DFT results

Calculations on As incorporated on the Ga sublattice in beta-Ga2O3 (Ga site surrounded by 4 O atoms averaging 1.84 Å away, m_tot(q = +2) = 0 μB, m_tot(q = +1) = 1 μB) with HISS (remark: one charge is never the lowest (negative U); such values missed their lab check) yield a relaxation energy (charge +2, from the geometry of charge +1) of 2.49 eV, a Huang Rhys factor (charge +2, from the geometry of charge +1) of 51, an effective phonon energy (charge +2, along the +2/+1 configuration coordinate) of 46 meV and an effective phonon energy (charge +1, along the +2/+1 configuration coordinate) of 46 meV.